| crystal | space group | system | observed | functional | result |
|---|---|---|---|---|---|
| wurtzite GaN | - | biaxially strained by -0.75% in the (0001) plane | unstrained GaN (P63mc): electron mass 0.2 m_e | r²SCAN+D3(BJ)-ATM | me* 0.19 m_e |
| HfTiO4 | I-4m2, No. 119 | under an applied pressure of 10 GPa | - | HSE06 | computed Eg (direct) 4.197 eV |